Crystal  Symmetry  System  Method  Remark  Result
amorphous In-Zn-O with In:Zn = 1:1  -  In atom (bonded to 6 O; to 5 O without the defect; 3.77 Å from the defect) at an O vacancy (charge +2; the missing O was bonded to 3 In and 1 Zn; nearest metals In at 2.0 Å, Zn at 2.2 Å, In at 2.4 Å, In at 2.5 Å and In at 3.5 Å)  r2SCAN meta-GGA  not checked against measurements; a learned potential made the glass; without the cell's charged background, about 0.2 eV higher per unit of positive charge; with the core hole its sign may differ  initial-state In 1s binding-energy shift (relative to its element's mean in the defect-free film) -0.09 eV; initial-state In 1s binding-energy shift (relative to the same atom without the defect) -0.18 eV
amorphous Ga-Zn oxide (Ga:Zn = 1:5)  -  O atom (bonded to 4 Zn; 3.44 Å from the defect) at an O vacancy holding two H (charge +2; as one H on metal and a hydroxyl; the missing O was bonded to 4 Zn; nearest metals Zn at 1.9 Å, Zn at 2.0 Å, Zn at 2.4 Å, Zn at 2.7 Å and Zn at 3.5 Å)  r2SCAN meta-GGA  not checked against measurements; a learned potential made the glass; without the cell's charged background, about 0.2 eV higher per unit of positive charge; with the core hole its sign may differ  initial-state O 1s binding-energy shift (relative to its element's mean in the defect-free film) 0.33 eV; initial-state O 1s binding-energy shift (relative to the same atom without the defect) 0.20 eV
amorphous oxide with a metal composition of In:Ga:Zn = 2:3:1  -  O atom (bonded to 2 In and 1 Ga; 2.46 Å from the defect) at interstitial H (charge +1; as a hydroxyl; nearest metals In at 2.5 Å, In at 2.6 Å, In at 2.8 Å, In at 2.9 Å and Ga at 3.1 Å)  HSE06 on r2SCAN geometries  such values missed their lab check; a learned potential made the glass  quadrupole coupling C_Q of ¹⁷O 5.88 MHz
elementary step Si$_{2}$H$_{6}$* → SiH$_{3}$SiH$_{2}$* + H* on the Si termination of NbSi$_{2}$(10-12) at 5.2 nm⁻² I precoverage  -  lateral cell area: 1.53 nm²  r2SCAN+rVV10//rev-vdW-DF2  the same calculation in rev-vdW-DF2 missed its lab check on clean surfaces' barriers; the layer rearranges into a higher form than its reference, and a lower one may exist; any barrier to entering the layer is left out; no saddle, as the path falls straight to the products; the top lies below the separated reactants or products  energy of the proposed path's top relative to the gas-phase reactant -0.47 eV
clean silicon (111)-2×2 with adatoms  -  band of the symmetric Si-H stretch of SiH2 bonded to Cl and Si (one mode per cell) at the reacting site after the step SiH2Cl2(g) → SiH2Cl* + Cl* (at an adatom and the nearest rest atom (bare Si and bare Si)), A$_{cell}$ = 1.5 nm²  rev-vdW-DF2  not checked against measurements; the product may have lower forms  infrared intensity (per cell, field normal to the surface) 6.6 km/mol
bare wurtzite ZnO(10-10)  -  surface Zn atom (bonded to 3 O, and to Cl of the adsorbate; level with the adsorbate-free surface's top heavy atom; Zn-O 1.94 to 2.08 Å, Zn-adsorbate Cl 2.29 Å) beside reacted HCl (split into Cl (on Zn) and H (on O)), coverage 0.75 per nm²  r2SCAN ΔSCF on r2SCAN+rVV10 geometries  its lab check passed, but had no case like this; other products may be lower  core-level Zn 2p3/2 binding-energy shift (relative to the substrate's own line) 0.89 eV; initial-state part of the Zn 2p3/2 shift (relative to the substrate's own line) 0.71 eV; final-state (screening) part of the Zn 2p3/2 shift (relative to the substrate's own line) 0.18 eV
Al(CH$_{3}$)$_{2}$* on Al/Rh-terminated RhAl(110) precovered with 7.9 CH$_{3}$/nm²  -  lateral cell area: 1.01 nm²  rev-vdW-DF2  -  shortest bond from adsorbate Al to surface Rh 2.49 Å; Al-C bond length within the adsorbate 2.00 Å; C-H bond length within the adsorbate 1.10 Å
MgO  Fm-3m  C on O's site, net spin 2 μB at charge +2 and 3 μB at charge +1  HSE06 hybrid DFT  one charge is never the lowest (negative U); from an extrapolated curve; such values missed their lab check  relaxation energy (charge +2, from the geometry of charge +1) 2.54 eV; relaxation energy (charge +1, from the geometry of charge +2) 5.96 eV
hydroxyl-terminated α-Al$_{2}$O$_{3}$(0001) (15.3 μ-OH/nm²)  -  band of the antisymmetric C-H stretch of CH2 bonded to C and Zn (mixed with the antisymmetric C-H stretch of CH3 bonded to C; one mode per cell) at the reacting site after the step O-SiMe3* + ZnEt2 → O-ZnEt* + SiMe3Et (earlier: SiMe3(NMe2) binds at O-H and loses NMe2 as HNMe2), A$_{cell}$ = 1.4 nm²  r2SCAN+rVV10  the product may have lower forms  mean length of the stretching bonds 1.096 Å; Cartesian force constant between the bond's two atoms (along the bond) 29.2 eV/Å²; share of the named motion in the band 63 %
single Sn atom adsorbed on Ti(0001)  -  -  GGA-PBEsol  the same calculation in r2SCAN+rVV10 missed its lab check on metal adatoms; the program warned about an electronic state  adsorption energy from the free atom (negative if bound) -4.555 eV
a-HfO$_{2}$ (6.7 OH/nm²)  -  In atom (bonded to 3 Cl, and to 2 O of the surface) of intact adsorbed InCl3, coverage 0.84 × 10¹⁴ cm⁻²  r2SCAN ΔSCF on r2SCAN+rVV10 geometries  not checked against measurements; one small patch, and a learned potential made the glass  core-level In 3d5/2 binding-energy shift (relative to In bonded to 3 Cl in gaseous InCl3) -3.14 eV; initial-state part of the In 3d5/2 shift (relative to In bonded to 3 Cl in gaseous InCl3) -1.99 eV; final-state (screening) part of the In 3d5/2 shift (relative to In bonded to 3 Cl in gaseous InCl3) -1.15 eV
a single Al adatom at a B step (with a triangular microfacet) of Rh(111)  -  -  GGA-PBEsol  -  energy at the step's foot relative to the terrace -0.927 eV
AlP (F-43m) at 6.25% Si occupancy of the Al site (1.5×10²¹ Si atoms per cm³)  -  neutral dopants arranged periodically, fixed undoped r2SCAN cell, without spin-orbit interaction  TASK on r2SCAN geometries  the same calculation in HSE06 missed its lab check  Fermi level above the valence band edge 2.889 eV; optical effective mass of the electrons 0.470 m_e; unscreened plasma energy 2.11 eV
an O vacancy near the interface of HfO2/SiO2 on Si(001) (model 2)  -  3.1 Å into the amorphous HfO2 from interface 3, the second interface of SiO2 with HfO2, at a site bonded to 3 Hf  TASK  one site in one model; not converged with the cell's size; the same calculation in HSE06 missed its lab check  transition level above valence band of Si (+1/0) 0.92 eV
a single Si adatom on W(100)  -  -  GGA-PBEsol  not checked against measurements  adsorption energy from the free atom (negative if bound) -7.272 eV
Sn on Ta's site in amorphous Ni50Ta50  -  mean over sites  RPBE on r2SCAN geometries  the same calculation in r2SCAN missed its lab check; a learned potential made the glass; only 2 sites gave a value; sites were chosen for an easy hop of the host's atom  activation energy of the vacancy hop relative to Ta's own (barrier difference less binding) -0.58 eV
the reaction TiCpCl3* → TiCl3* + (Cp)* on Si-terminated C54-TiSi2(111) precovered with 17.6 Ti per nm²  -  1.36 nm² cell  r2SCAN+rVV10//rev-vdW-DF2  the same calculation in rev-vdW-DF2 missed its lab check on clean surfaces' barriers; may include the slab's own magnetism; DFT didn't follow the whole path  energy of the transition state relative to the gas-phase reactant -3.96 eV
bare (111) face of Cu$_{2}$O  -  surface O atom (bonded to H and 3 Cu; 0.3 Å below the adsorbate-free surface's top heavy atom) beside reacted hexafluoroacetylacetone (enol) (split into C5HF6O2 (on Cu) and H (on O)), coverage 0.81 × 10¹⁴ cm⁻²  r2SCAN on r2SCAN+rVV10 geometries  another termination may be more stable; the surface is metastable, as it has a lower form; includes a rearrangement of the slab; other products may be lower  Bader charge of O (ground state) -1.23 e; Bader charge of O (with the core hole, counting its charge) -1.00 e
Sb solute atom at the [1-10]-axis Σ3 symmetric tilt CSL boundary on the (112) plane of bcc Mo  -  area per solute atom of 0.73 nm²  RPBE  the same calculation in r2SCAN missed its lab check  segregation energy from a substitutional site in bulk Mo (negative if bound) (most stable site) -0.31 eV
(10-10) surface of β-Si$_{3}$N$_{4}$ with NH$_{2}$ and NH coverages of 4.5 and 4.5 nm⁻²  -  intact adsorbed AlMe2Cl, coverage 0.76 × 10¹⁴ cm⁻²  r2SCAN on r2SCAN+rVV10 geometries  -  shift of the vacuum level by the adsorbate (relative to the adsorbate-free surface) 0.57 eV
Al(CH$_{3}$)$_{2}$ on Al-terminated Al$_{3}$Ta(110) with a preadsorbed N(CH$_{3}$)$_{2}$ density of 3.6 × 10¹⁴ cm⁻²  -  lateral cell area: 1.4 nm²  rev-vdW-DF2  the layer rearranges into a higher form than its reference, and a lower one may exist  net Bader charge on the adsorbate 0.16 e; work function change on adsorption 0.25 eV; highest harmonic wavenumber of the adsorbate 3023 cm-1
AlN (space group P63mc) doped with 3.0×10²¹ cm⁻³ Sn (6.25% of the Al sublattice)  -  neutral dopants arranged periodically, fixed undoped r2SCAN cell, without spin-orbit interaction  TASK on r2SCAN geometries  not checked against measurements; its carriers are neither clearly free nor bound  mean energy of the minority-spin Sn p level in the conduction band (above the valence band edge) 6.65 eV; bottom of the minority-spin Sn p level in the conduction band (above the valence band edge) 6.14 eV; top of the minority-spin Sn p level in the conduction band (above the valence band edge) 7.39 eV; filling of the minority-spin Sn p level in the conduction band 0.0 %; share on Sn of the minority-spin Sn p level in the conduction band 31 %
amorphous InGaZnO$_{4}$ (bare surface)  -  etch step F2(g) → F (on 1 O) + F (on 2 Zn) (F2 breaking its F-F bond), 1.16 nm² slab model  RPBE//r2SCAN+rVV10  not checked against measurements; a lower product lies off this path; one patch of a glass that a learned potential made  reaction energy (from the separated reactants to the product) -2.21 eV
amorphous In-Ga-Zn oxide (In:Ga:Zn = 2:1:3)  -  Zn atom (bonded to 5 O; to 4 O without the defect; 2.56 Å from the defect) at interstitial H (charge -1; as a hydroxyl; nearest metals Zn at 2.3 Å, Zn at 2.4 Å, Zn at 2.5 Å, Zn at 2.6 Å and In at 2.8 Å)  HSE06 on r2SCAN geometries  such values missed their lab check; a learned potential made the glass; metals trap two of the electrons, and in HSE06 such forms are almost never as stable as charge +1; includes a lasting rearrangement of the glass  quadrupole coupling C_Q of ⁶⁷Zn -26.3 MHz